| Crystal | Symmetry | System | Functional | Lowest zone-centre optic mode frequency (negative when imaginary) [1/cm] |
|---|---|---|---|---|
| In3SbP2 | I-4m2 | (110) biaxial strain, ε = -1.5% | PET-OMat-S (machine-learned potential) | 39.80 |